Within HSE06, a (110) film of Mn4FePtNi4 (about 9 Å thick (on the ordered crystal's own axes), with Pd for the outermost Mn) is found to have a net spin moment of 2.0 μB/atom.